When α-quartz GeO2 (P3221) is calculated with DFT-r2SCAN (remark: doubtful: it includes the strain energy of another functional's geometry), the formation energy is -1.73 eV/atom. As measured, GeO2 (P3221) has a formation enthalpy of -131.7 kcal/mol (quartz type).